Formula & Space group & Case & Method & Result \\
\hline
Nb₁₁Os & Immm & pressurized to 12 GPa & GFN1-xTB (tight binding) & lowest q = 0 optical phonon frequency ν_opt (minus sign if imaginary) 84.57 cm^-1 \\
Hg2SeTe & I-42d & - & DFT (r2SCAN) & lowest q = 0 optical phonon frequency ν_opt (minus sign if imaginary) 13.99 cm^-1 \\
Si2N2O & Cmc21 & +4.5% biaxial strain in the (001) plane & DFT (r2SCAN) & lowest q = 0 optical phonon frequency ν_opt (minus sign if imaginary) 209.9 cm^-1; directionally averaged lattice thermal conductivity κL at room temperature 129.2 W/mK; directionally averaged lattice thermal conductivity at room temperature without isotope scattering 132.0 W/mK \\
Ru4NiPd3Si4 & I-42m & - & DFT (PBEsol) & lowest q = 0 optical phonon frequency ν_opt (minus sign if imaginary) 16.64 cm^-1 \\
Cu₂Ag & Fd3̄m & - & DFT (LDA) & lowest q = 0 optical phonon frequency ν_opt (minus sign if imaginary) 87.08 cm^-1 \\
CaLaIrCu & Amm2 & - & vdW-DF-C09 & lowest q = 0 optical phonon frequency ν_opt (minus sign if imaginary) 91.19 cm^-1 \\
CdHgZn₂S₄ & I4̄2m & - & PET-OMat-S (machine-learned potential) & lowest q = 0 optical phonon frequency ν_opt (minus sign if imaginary) 49.67 cm^-1 \\
BaCd2O3 & Immm & - & hybrid DFT (HSE06) & lowest q = 0 optical phonon frequency ν_opt (minus sign if imaginary) -180.2 cm^-1 \\
CaLaAsS & R3m & - & PET-OMAD-S (machine-learned potential) & lowest q = 0 optical phonon frequency ν_opt (minus sign if imaginary) 115.9 cm^-1 \\
PbGe₅ & Imm2 & - & SevenNet-0 (machine-learned potential) & lowest q = 0 optical phonon frequency ν_opt (minus sign if imaginary) 35.90 cm^-1 \\
In₃Al₂P₅ & Imm2 & - & PET-MAD-S 1.6+D3(BJ) (machine-learned potential) & lowest q = 0 optical phonon frequency ν_opt (minus sign if imaginary) 59.26 cm^-1; directionally averaged lattice thermal conductivity κL at room temperature 23.34 W/mK; directionally averaged lattice thermal conductivity at room temperature without isotope scattering 23.39 W/mK \\
ilmenite-type MgGeO3 & R-3 & +1% uniaxial strain along [0001] & DFT (PBEsol) & lowest q = 0 optical phonon frequency ν_opt (minus sign if imaginary) 194.9 cm^-1; directionally averaged lattice thermal conductivity κL at room temperature 14.46 W/mK; κ_lat ⊥ c at room temperature 15.59 W/mK; lattice thermal conductivity κL along c at room temperature 12.21 W/mK; directionally averaged lattice thermal conductivity at room temperature without isotope scattering 14.81 W/mK \\